First-principles data

PBEsol run on In3AlGa2P6 (space group P31m), -1% biaxial strain in the (0001) plane (remark: doubtful) finished: mean electronic dielectric constant ε∞ = 10.18, static refractive index n(0) averaged over directions = 3.190